We ran LAK on r²SCAN geometries on a Ga atom (bonded to 5 O and 1 H; to 5 O without the defect; 2.15 Å from the defect) at interstitial H (charge -1; as H on metal; nearest metals Ga at 1.5 Å, Ga at 2.2 Å, Ga at 2.7 Å, Ga at 2.8 Å and Ga at 2.9 Å) in Ga2O3 with an amorphous structure (remark: such values missed their lab check; a learned potential made the glass; usually not the lowest form at this charge) and found that its C_Q (e²qQ/h) of ⁷¹Ga is -12.5 MHz.